Calculated properties

Compound  Symmetry  Method  Remark  Calculated bandgap energy [eV]
orthorhombic CsLuZnSe<sub>3</sub>  Cmcm  HSE06 hybrid DFT  -  3.18
NbOCl3  Imm2  HSE06 hybrid DFT  -  3.77
KSrTiNbO6  F-43m  r2SCAN+rVV10  -  2.10
orthorhombic K<sub>2</sub>PtBi<sub>2</sub>  Cmcm  r2SCAN+rVV10  -  0.00
monoclinic LuSc(BO<sub>3</sub>)<sub>2</sub>  P2<sub>1</sub>/c  r2SCAN meta-GGA  -  4.79
orthorhombic K<sub>2</sub>HgTe<sub>2</sub>  Ibam  r2SCAN+rVV10  -  1.29
Hf2Ta4Pd  I4/mmm  r2SCAN meta-GGA  -  0.00
NaGeBrF2  P21/m  HSE06 hybrid DFT  -  4.02
Ba7CaTi8O24  R3m  HSE06 hybrid DFT  -  3.79
rhombohedral HoBiCd<sub>2</sub>O<sub>6</sub>  R3  HSE06 hybrid DFT  4f levels left out  2.64
orthorhombic Sc<sub>3</sub>BeC<sub>4</sub>  Immm  r2SCAN meta-GGA  -  0.00
rhombohedral TlNdSe<sub>2</sub>  R-3m  HSE06 hybrid DFT  4f levels left out  1.65